Calculated properties

Q: What does r2SCAN give for tetragonal SrIr2GaSi in P4/nmm, no. 129?
A: The mean interband ε2 from 800 to 2500 nm is 33.

Q: What does r2SCAN give for TiVCr in I4mm?
A: The mean interband ε2 from 800 to 2500 nm is 32.

Task: estimate the r2SCAN result for tetragonal MgNb4Ru5 in P4/mmm, no. 123.
Answer: mean interband ε2 from 800 to 2500 nm 41

Task: estimate the r2SCAN result for orthorhombic IrInGa in Pnma, no. 62.
Answer: mean interband ε2 from 800 to 2500 nm 22

Q: What does r²SCAN+rVV10 give for Rh3Te8 in R-3?
A: The mean interband ε2 from 800 to 2500 nm is 14.

Task: estimate the r2SCAN result for monoclinic Sc2Pd2Ga3Ge in Cm, no. 8.
Answer: mean interband ε2 from 800 to 2500 nm 32

Task: estimate the r2SCAN result for orthorhombic La3Ir2Si3 in Cmcm, no. 63.
Answer: mean interband ε2 from 800 to 2500 nm 34

Task: estimate the r2SCAN result for tetragonal LaRhGeSi2 in I4mm, no. 107.
Answer: mean interband ε2 from 800 to 2500 nm 33